First-principles data

## PdSn₄ (#68)
optB86b-vdW results
computed bandgap energy: 0.00 eV

## fluorite CaF₂
DD-r²SCANH results
computed bandgap energy: 12.77 eV
experiment: band gap 11.8 eV

## LiGeSbTe3 (P3m1)
HSE06 results
computed bandgap energy: 1.12 eV

## FeVMoO7 (P-1)
r²SCAN+U+rVV10 results
computed bandgap energy: 2.71 eV